{"compound": "a-InGaZnO4 model prepared by cooling at 3 K/ps", "system": "O atom (bonded to 1 In, 1 Ga and 1 Zn; 3.80 Å from the defect) at interstitial H (charge -1; as a hydroxyl; nearest metals Zn at 2.5 Å, Zn at 2.6 Å, Ga at 2.7 Å, Zn at 2.8 Å and Ga at 3.2 Å)", "method": "DFT-r2SCAN", "remark": "such values missed their lab check; a learned potential made the glass; metals trap two of the electrons, and in HSE06 such forms are almost never as stable as charge +1; includes a lasting rearrangement of the glass", "electric quadrupole coupling constant C_Q of the O-17 nucleus [MHz]": 4.47, "electric-field-gradient (EFG) asymmetry η": 0.25}
{"compound": "a-In-Zn-O (cation ratio In:Zn = 1:1)", "system": "O atom (bonded to 1 In and 2 Zn; 2.82 Å from the defect) at an O vacancy holding two H (charge 0; as two H on metals; the missing O was bonded to 2 In and 1 Zn; nearest metals Zn at 1.9 Å, In at 2.0 Å, In at 2.1 Å, In at 3.1 Å and In at 3.4 Å)", "method": "LAK on r²SCAN geometries", "remark": "such values missed their lab check; a learned potential made the glass; includes a lasting rearrangement of the glass", "electric quadrupole coupling constant C_Q of the O-17 nucleus [MHz]": 3.39}